rev-vdW-DF2 predicts that Pd<sub>4</sub>Lu<sub>3</sub> in R-3 has a D(E) averaged from about 0.4 eV below to about 0.4 eV above E<sub>F</sub> of 0.475 states/eV per atom.
DFT (r2SCAN) predicts that WTaN<sub>2</sub> in Pc has an average distance between W and its 6 nearest neighbours of 2.213 angstrom and an average distance between Ta and its 6 nearest neighbours of 2.203 angstrom.